Relaxed structures from a DFT study of these cases:
- bis(acetylacetonato)dioxomolybdenum adsorbed on a full inhibitor layer of bis(dimethylamino)dimethylsilane (bound by SiMe2(NMe2)2 → SiC4H12N* + C2H6N*; 1.3 per nm²) on bare W(110)
- the reaction MoO2(acac)2 → MoO(acac)2* + O* (MoO2(acac)2 = bis(acetylacetonato)dioxomolybdenum) at a full inhibitor layer of bis(dimethylamino)dimethylsilane (bound by SiMe2(NMe2)2 → SiC4H12N* + C2H6N*; 1.3 per nm²) on bare W(110)
- the reaction MoO2(acac)2 → C10H13MoO6* + H* (by C-H scission; MoO2(acac)2 = bis(acetylacetonato)dioxomolybdenum) at a full inhibitor layer of bis(dimethylamino)dimethylsilane (bound by SiMe2(NMe2)2 → SiC4H12N* + C2H6N*; 1.3 per nm²) on bare W(110)
- the reaction [C2H6N]* + MoO2(acac)2 → acac* + [C2H6N]MoO2(acac) (MoO2(acac)2 = bis(acetylacetonato)dioxomolybdenum) at a full inhibitor layer of bis(dimethylamino)dimethylsilane (bound by SiMe2(NMe2)2 → SiC4H12N* + C2H6N*; 1.3 per nm²) on bare W(110)
- bis(acetylacetonato)dioxomolybdenum adsorbed on a full inhibitor layer of bis(dimethylamino)dimethylsilane (bound by SiMe2(NMe2)2 → SiC4H12N* + C2H6N*; 1.3 per nm²), less one molecule per cell, on bare W(110)
- the reaction MoO2(acac)2 → C10H13MoO6* + H* (by C-H scission; MoO2(acac)2 = bis(acetylacetonato)dioxomolybdenum) at a full inhibitor layer of bis(dimethylamino)dimethylsilane (bound by SiMe2(NMe2)2 → SiC4H12N* + C2H6N*; 1.3 per nm²), less one molecule per cell, on bare W(110)

They can include metastable forms and reference structures, such as a clean host or a free molecule. Learned potentials proposed many of the starting structures, and made any amorphous part.

A slab (C16H32MoN2O6SiW84), relaxed in r2SCAN+rVV10 with the first 42 atoms held:
142
Lattice="12.9382 0 0 -5.9863 11.47 0 0 0 27.5" pbc="T T F"
W 3.862 0.273 6
W 11.586 0.819 6
W 6.373 1.365 6
W 1.159 1.912 6
W 8.883 2.458 6
W 3.669 3.004 6
W -1.545 3.55 6
W 6.179 4.096 6
W 0.965 4.643 6
W 8.69 5.189 6
W 3.476 5.735 6
W -1.738 6.281 6
W 5.986 6.827 6
W 0.772 7.374 6
W 8.497 7.92 6
W 3.283 8.466 6
W -1.931 9.012 6
W 5.793 9.558 6
W 0.579 10.104 6
W -4.635 10.651 6
W 3.09 11.197 6
W 0 0 8.235
W 7.724 0.546 8.235
W 2.51 1.092 8.235
W 10.235 1.639 8.235
W 5.021 2.185 8.235
W -0.193 2.731 8.235
W 7.531 3.277 8.235
W 2.317 3.823 8.235
W 10.042 4.37 8.235
W 4.828 4.916 8.235
W -0.386 5.462 8.235
W 7.338 6.008 8.235
W 2.124 6.554 8.235
W -3.09 7.101 8.235
W 4.635 7.647 8.235
W -0.579 8.193 8.235
W 7.145 8.739 8.235
W 1.931 9.285 8.235
W -3.283 9.832 8.235
W 4.441 10.378 8.235
W -0.772 10.924 8.235
W 1.143 1.922 10.447
W 3.863 0.287 10.474
W 11.563 0.802 10.477
W 6.372 1.351 10.501
W 8.883 2.443 10.477
W 3.658 2.982 10.48
W -1.548 3.557 10.467
W 6.184 4.084 10.485
W 0.965 4.643 10.47
W 8.695 5.187 10.488
W 3.48 5.729 10.459
W -1.722 6.301 10.478
W 5.998 6.835 10.466
W 0.789 7.373 10.454
W 8.494 7.912 10.495
W 3.307 8.473 10.467
W -1.926 9.014 10.482
W 5.791 9.546 10.464
W 0.561 10.079 10.476
W -4.657 10.673 10.451
W 3.072 11.188 10.483
W 12.921 0.006 12.562
W 10.227 1.647 12.602
W -0.201 2.737 12.618
W 2.281 3.84 12.615
W 10.079 4.395 12.612
W 4.767 4.909 12.589
W -0.369 5.46 12.618
W 2.131 6.552 12.603
W 4.679 7.636 12.592
W 1.998 9.268 12.639
W -3.309 9.891 12.586
W 7.737 0.558 12.671
W 4.97 2.16 12.713
W 7.491 3.27 12.692
W 7.343 5.937 12.69
W -3.064 7.087 12.719
W 7.17 8.685 12.681
W -0.807 10.908 12.687
W 2.452 1.096 12.76
W 4.469 10.365 12.787
W -0.511 8.178 12.863
O -3.981 8.488 13.966
N 7.362 4.655 14.458
C 4.114 0.89 14.586
H 5.73 2.478 14.586
O -0.407 8.317 14.732
O -1.243 11.102 14.707
H 9.468 4.545 14.824
H 5.238 4.724 14.817
Mo -2.181 9.179 14.915
Si 2.669 10.141 14.95
C 2.691 0.97 15.026
N 4.478 10.56 15.036
H 7.65 1.048 15.098
H 10.115 1.182 15.132
C 4.937 1.975 15.241
H 11.803 0.688 15.329
H 2.415 1.987 15.292
C 6.203 4.835 15.344
C 8.518 4.709 15.356
H 5.076 8.566 15.421
H 6.368 9.76 15.537
C 10.773 0.421 15.573
C 7.763 0.146 15.726
H 4.31 2.758 15.655
H 8.602 5.685 15.846
H 6.218 5.836 15.79
C 5.31 9.577 15.754
C 2.047 0.025 15.861
H -1.556 4.971 15.9
O -2.563 7.388 15.923
O -3.706 10.256 15.905
H 5.563 1.527 16.014
H 2.977 7.871 15.993
H 0.775 11.257 15.973
H 8.445 3.917 16.115
H 6.203 4.093 16.155
H 1.342 8.491 16.171
C 2.397 8.768 16.217
H 0.585 1.472 16.522
H 8.267 0.479 16.64
H 10.638 0.445 16.664
C -1.767 6.882 16.798
H 5.139 9.648 16.837
O -1.295 9.767 16.79
C 1.054 0.548 16.858
C -1.745 5.386 16.895
H -5.683 11.266 17.093
H 10.231 5.003 17.239
H 2.637 9.109 17.231
H -0.967 5.048 17.577
C -0.965 7.605 17.679
C -0.855 8.996 17.695
H 1.609 0.765 17.778
H -0.432 7.047 18.436
H 0.632 10.313 18.46
C -0.174 9.685 18.843
H -0.892 10.347 19.333
H 0.222 8.981 19.571

A slab (C16H32MoN2O6SiW84), relaxed in r2SCAN+rVV10 with the first 42 atoms held:
142
Lattice="12.9382 0 0 -5.9863 11.47 0 0 0 27.5" pbc="T T F"
W 3.862 0.273 6
W 11.586 0.819 6
W 6.373 1.365 6
W 1.159 1.912 6
W 8.883 2.458 6
W 3.669 3.004 6
W -1.545 3.55 6
W 6.179 4.096 6
W 0.965 4.643 6
W 8.69 5.189 6
W 3.476 5.735 6
W -1.738 6.281 6
W 5.986 6.827 6
W 0.772 7.374 6
W 8.497 7.92 6
W 3.283 8.466 6
W -1.931 9.012 6
W 5.793 9.558 6
W 0.579 10.104 6
W -4.635 10.651 6
W 3.09 11.197 6
W 0 0 8.235
W 7.724 0.546 8.235
W 2.51 1.092 8.235
W 10.235 1.639 8.235
W 5.021 2.185 8.235
W -0.193 2.731 8.235
W 7.531 3.277 8.235
W 2.317 3.823 8.235
W 10.042 4.37 8.235
W 4.828 4.916 8.235
W -0.386 5.462 8.235
W 7.338 6.008 8.235
W 2.124 6.554 8.235
W -3.09 7.101 8.235
W 4.635 7.647 8.235
W -0.579 8.193 8.235
W 7.145 8.739 8.235
W 1.931 9.285 8.235
W -3.283 9.832 8.235
W 4.441 10.378 8.235
W -0.772 10.924 8.235
W 0.577 10.103 10.443
W -4.651 10.67 10.45
W 3.864 0.289 10.486
W 11.571 0.798 10.475
W 6.368 1.347 10.502
W 1.145 1.926 10.454
W 8.885 2.438 10.47
W 3.649 2.982 10.483
W -1.536 3.559 10.475
W 6.176 4.083 10.483
W 0.953 4.647 10.483
W 8.685 5.183 10.483
W 3.471 5.729 10.463
W -1.735 6.287 10.504
W 5.993 6.833 10.467
W 0.782 7.371 10.468
W 8.489 7.909 10.489
W 3.304 8.471 10.466
W -1.921 9.02 10.488
W 5.79 9.544 10.459
W 3.079 11.183 10.481
W 7.748 0.552 12.649
W 10.242 1.614 12.6
W -0.211 2.762 12.622
W 2.251 3.855 12.626
W 10.039 4.324 12.596
W 4.749 4.904 12.582
W 2.122 6.561 12.609
W 4.685 7.625 12.597
W -3.292 9.894 12.588
W 6.942 11.467 12.555
W 4.971 2.156 12.723
W 7.486 3.243 12.685
W -0.424 5.514 12.739
W 7.36 5.91 12.699
W -3.11 7.018 12.746
W -0.504 8.272 12.669
W 7.182 8.669 12.676
W 1.973 9.271 12.655
W 2.461 1.086 12.767
W 4.48 10.344 12.789
W -0.763 10.9 12.751
O -4.073 8.536 13.93
O -1.386 7.014 14.02
N 7.522 4.579 14.459
C 4.184 0.853 14.576
H 5.727 2.524 14.562
H 9.648 4.181 14.689
O -1.158 11.061 14.73
Mo -2.198 8.98 14.837
C 2.761 0.9 15.031
H 5.457 4.747 14.965
Si 2.725 10.027 14.984
N 4.531 10.498 15.037
H 10.135 1.112 15.155
C 4.99 1.952 15.234
C 8.767 4.583 15.24
H 7.797 0.916 15.282
H 2.436 1.908 15.281
H 11.831 0.642 15.353
C 6.445 4.768 15.444
H 5.199 8.517 15.391
H 6.452 9.752 15.491
C 10.803 0.358 15.591
H 9.027 5.577 15.608
H 4.354 2.694 15.707
C 5.404 9.532 15.728
H 3.136 7.694 15.814
H 6.548 5.743 15.934
C -3.75 11.411 15.916
C 1.847 11.45 15.86
H 5.683 1.51 15.952
O -3.368 10.203 16.003
H 0.82 11.114 16.015
H 8.677 3.88 16.082
O -3.095 7.576 16.108
H 6.472 3.987 16.217
H 1.521 8.276 16.194
C 2.574 8.56 16.168
O -0.757 9.113 16.338
H 0.686 1.271 16.597
H 10.665 0.367 16.682
H 8.295 0.213 16.826
H 5.254 9.59 16.815
C 1.209 0.371 16.92
H -5.486 11.039 17.119
H 2.901 8.816 17.182
C -3.007 7.56 17.381
C -0.924 8.873 17.58
H 7.878 7.11 17.707
H 1.727 0.597 17.858
H 8.949 5.727 17.882
C 8.851 6.795 18.091
C -2.005 8.176 18.127
H 0.517 10.342 18.155
H 0.99 8.685 18.496
C 0.146 9.379 18.503
H 8.888 6.946 19.168
H -2.046 8.077 19.202
H -0.221 9.462 19.525

A slab (C16H32MoN2O6SiW84), relaxed in r2SCAN+rVV10 with the first 42 atoms held:
142
Lattice="12.9382 0 0 -5.9863 11.47 0 0 0 27.5" pbc="T T F"
W 3.862 0.273 6
W 11.586 0.819 6
W 6.373 1.365 6
W 1.159 1.912 6
W 8.883 2.458 6
W 3.669 3.004 6
W -1.545 3.55 6
W 6.179 4.096 6
W 0.965 4.643 6
W 8.69 5.189 6
W 3.476 5.735 6
W -1.738 6.281 6
W 5.986 6.827 6
W 0.772 7.374 6
W 8.497 7.92 6
W 3.283 8.466 6
W -1.931 9.012 6
W 5.793 9.558 6
W 0.579 10.104 6
W -4.635 10.651 6
W 3.09 11.197 6
W 0 0 8.235
W 7.724 0.546 8.235
W 2.51 1.092 8.235
W 10.235 1.639 8.235
W 5.021 2.185 8.235
W -0.193 2.731 8.235
W 7.531 3.277 8.235
W 2.317 3.823 8.235
W 10.042 4.37 8.235
W 4.828 4.916 8.235
W -0.386 5.462 8.235
W 7.338 6.008 8.235
W 2.124 6.554 8.235
W -3.09 7.101 8.235
W 4.635 7.647 8.235
W -0.579 8.193 8.235
W 7.145 8.739 8.235
W 1.931 9.285 8.235
W -3.283 9.832 8.235
W 4.441 10.378 8.235
W -0.772 10.924 8.235
W 1.141 1.921 10.447
W 3.863 0.291 10.473
W 11.564 0.803 10.481
W 6.376 1.349 10.489
W 8.884 2.448 10.478
W 3.648 2.989 10.462
W -1.547 3.555 10.467
W 6.179 4.085 10.487
W 0.963 4.647 10.469
W 8.693 5.187 10.49
W 3.48 5.731 10.458
W -1.723 6.303 10.477
W 5.998 6.835 10.465
W 0.791 7.375 10.455
W 8.495 7.915 10.498
W 3.306 8.473 10.467
W -1.924 9.016 10.482
W 5.792 9.549 10.466
W 0.559 10.077 10.469
W -4.656 10.673 10.453
W 3.074 11.186 10.48
W 12.921 0.008 12.568
W 7.731 0.544 12.636
W 10.246 1.651 12.621
W -0.204 2.738 12.622
W 2.297 3.832 12.601
W 10.088 4.41 12.609
W 4.787 4.904 12.596
W -0.365 5.471 12.613
W 2.135 6.549 12.607
W 4.684 7.627 12.587
W 2.002 9.281 12.649
W -3.302 9.902 12.587
W 4.99 2.187 12.739
W 7.476 3.288 12.732
W 7.352 5.938 12.691
W -3.045 7.1 12.731
W 7.181 8.684 12.682
W -0.804 10.924 12.685
W 2.466 1.096 12.762
W 4.469 10.345 12.802
W -0.501 8.184 12.86
H 8.529 1.911 13.728
O -3.971 8.497 13.971
N 7.388 4.673 14.467
C 4.227 0.837 14.691
O -0.38 8.346 14.732
O -1.169 11.061 14.735
H 9.496 4.621 14.813
H 5.267 4.719 14.819
C 5.083 1.978 14.945
Mo -2.163 9.163 14.918
C 2.803 0.99 15.029
Si 2.71 9.917 15.039
N 4.505 10.432 15.06
H 10.054 1.031 15.245
H 2.574 2.015 15.312
H 11.76 0.608 15.382
H 6.053 1.723 15.355
C 8.544 4.691 15.362
C 6.227 4.833 15.352
H 5.224 8.462 15.372
H 4.579 2.767 15.49
H 6.447 9.727 15.506
C 10.75 0.288 15.642
H 7.859 0.778 15.632
H -1.458 4.932 15.717
C 5.405 9.475 15.731
C 2.088 0.057 15.829
H 6.238 5.827 15.812
H 3.152 7.541 15.778
H 8.597 5.628 15.927
O -2.525 7.322 15.858
O -3.687 10.287 15.882
H 8.504 3.839 16.055
H 6.226 4.074 16.144
H 1.519 8.096 16.135
C 2.572 8.39 16.146
H 0.784 10.959 16.146
C 1.835 11.243 16.058
H 0.574 1.492 16.366
H 10.642 0.263 16.735
C -1.627 5.302 16.734
C -1.705 6.798 16.704
C 1.069 0.612 16.778
H 5.251 9.502 16.818
O -1.336 9.693 16.829
H 10.379 4.865 17.095
H -5.644 11.324 17.061
H 2.273 11.291 17.062
H 2.866 8.607 17.18
H -0.813 4.968 17.375
C -0.921 7.506 17.61
H 1.605 0.925 17.681
C -0.863 8.899 17.696
H -0.367 6.934 18.34
H 0.642 10.156 18.512
C -0.194 9.552 18.87
H -0.899 10.235 19.348
H 0.163 8.828 19.599

A slab (C16H32MoN2O6SiW84, net moment 0.8 μB), relaxed in r2SCAN+rVV10 with the first 42 atoms held:
142
Lattice="12.9382 0 0 -5.9863 11.47 0 0 0 27.5" pbc="T T F"
W 3.862 0.273 6
W 11.586 0.819 6
W 6.373 1.365 6
W 1.159 1.912 6
W 8.883 2.458 6
W 3.669 3.004 6
W -1.545 3.55 6
W 6.179 4.096 6
W 0.965 4.643 6
W 8.69 5.189 6
W 3.476 5.735 6
W -1.738 6.281 6
W 5.986 6.827 6
W 0.772 7.374 6
W 8.497 7.92 6
W 3.283 8.466 6
W -1.931 9.012 6
W 5.793 9.558 6
W 0.579 10.104 6
W -4.635 10.651 6
W 3.09 11.197 6
W 0 0 8.235
W 7.724 0.546 8.235
W 2.51 1.092 8.235
W 10.235 1.639 8.235
W 5.021 2.185 8.235
W -0.193 2.731 8.235
W 7.531 3.277 8.235
W 2.317 3.823 8.235
W 10.042 4.37 8.235
W 4.828 4.916 8.235
W -0.386 5.462 8.235
W 7.338 6.008 8.235
W 2.124 6.554 8.235
W -3.09 7.101 8.235
W 4.635 7.647 8.235
W -0.579 8.193 8.235
W 7.145 8.739 8.235
W 1.931 9.285 8.235
W -3.283 9.832 8.235
W 4.441 10.378 8.235
W -0.772 10.924 8.235
W 1.14 1.921 10.448
W 3.864 0.291 10.474
W 11.563 0.804 10.481
W 6.376 1.349 10.488
W 8.884 2.449 10.477
W 3.649 2.989 10.463
W -1.548 3.557 10.468
W 6.179 4.084 10.487
W 0.964 4.648 10.469
W 8.693 5.188 10.492
W 3.481 5.732 10.458
W -1.723 6.305 10.478
W 5.999 6.835 10.465
W 0.792 7.374 10.453
W 8.494 7.915 10.498
W 3.307 8.472 10.467
W -1.924 9.016 10.486
W 5.792 9.549 10.465
W 0.558 10.076 10.473
W -4.656 10.673 10.453
W 3.075 11.186 10.48
W 12.92 0.011 12.57
W 7.732 0.541 12.637
W 10.25 1.65 12.621
W -0.205 2.738 12.623
W 2.296 3.833 12.599
W 10.09 4.414 12.611
W 4.787 4.903 12.595
W -0.365 5.478 12.614
W 2.133 6.551 12.609
W 4.684 7.628 12.589
W 2.007 9.277 12.644
W -3.3 9.901 12.587
W 4.988 2.184 12.742
W 7.475 3.286 12.731
W 7.355 5.936 12.69
W -3.039 7.106 12.734
W 7.18 8.688 12.682
W -0.804 10.931 12.686
W 2.463 1.096 12.76
W 4.471 10.348 12.8
W -0.503 8.18 12.88
H 8.529 1.916 13.723
O -3.99 8.496 13.962
N 7.394 4.668 14.466
C 4.22 0.836 14.703
O -0.403 8.373 14.74
O -1.175 11.062 14.738
H 9.504 4.57 14.812
H 5.275 4.731 14.825
C 5.073 1.982 14.948
C 2.795 0.992 15.035
Mo -2.204 9.17 14.965
Si 2.696 9.94 15.033
N 4.495 10.439 15.058
H 10.06 1.041 15.241
H 2.567 2.021 15.303
H 11.763 0.605 15.379
H 6.044 1.732 15.359
C 8.553 4.686 15.357
C 6.237 4.831 15.356
H 5.2 8.463 15.374
H 4.568 2.774 15.488
H 6.431 9.721 15.514
C 10.75 0.293 15.638
H 7.852 0.808 15.606
C 5.386 9.475 15.733
C 2.066 0.074 15.838
H -1.476 4.934 15.785
H 6.258 5.822 15.823
H 3.127 7.57 15.806
H 8.631 5.637 15.895
O -2.546 7.325 15.9
O -3.729 10.3 15.907
C 1.829 11.278 16.043
H 8.494 3.855 16.076
H 6.233 4.067 16.143
H 1.489 8.129 16.131
H 0.777 10.996 16.138
C 2.542 8.423 16.152
H 0.579 1.543 16.364
H 10.642 0.27 16.731
C -1.724 6.81 16.747
C 1.049 0.65 16.778
C -1.655 5.315 16.796
H 5.226 9.503 16.82
O -1.357 9.709 16.845
H 2.271 11.338 17.045
H 10.344 4.888 17.15
H -5.684 11.378 17.05
H 2.819 8.657 17.187
H -0.851 4.982 17.45
C -0.927 7.527 17.637
H 1.584 0.944 17.687
C -0.868 8.919 17.71
H -0.365 6.961 18.366
H 0.641 10.192 18.49
C -0.183 9.583 18.867
H -0.885 10.262 19.355
H 0.194 8.866 19.593
